r2SCAN gives the (10-11) surface plane of W3Te4 (space group R-3, no. 148) an adsorption energy of whole H2 in r2SCAN of -0.54 eV.